First-principles data

We ran DFT-PBEsol on Pb$_2$SnHfO$_6$ (P4mm) and found that its a is 5.781 Å, its lattice parameter c is 4.161 Å, its density ρ is 9.644 g/cm3, its nearest-neighbor distance averaged over all atoms is 2.136 Å and its average bond length from Pb to its 8 closest atoms is 2.746 Å.
We ran DFT-PBEsol on TiPt$_3$Si$_3$Ge (Pm) and found that its a is 5.587 Å, its unit cell dimension b is 3.569 Å, its lattice parameter c is 6.170 Å, its density ρ is 10.66 g/cm3, its nearest-neighbor distance averaged over all atoms is 2.447 Å and its β angle of the conventional unit cell is 90.49 °.
We ran DFT-PBEsol on a (010) film of TiSi (approximately 8 Å thick) and found that its a is 3.615 Å, its unit cell dimension b is 3.783 Å, its nearest-neighbor distance averaged over all atoms is 2.617 Å and its geometric thickness (center to center of the outermost atoms) is 6.160 Å.
When the Si$_{\mathrm{Ga}}$ defect (site 4 of 4) in InGa$_4$AlSb$_6$ (P3m1) (substitution level 1/12) is calculated with DFT-PBE, the a is 4.468 Å, the lattice parameter c is 21.68 Å, the doped-site bond distance d$_{avg}$, averaged over the 4 nearest neighbours is 2.684 Å and the relative change in volume per atom is 0.230 %.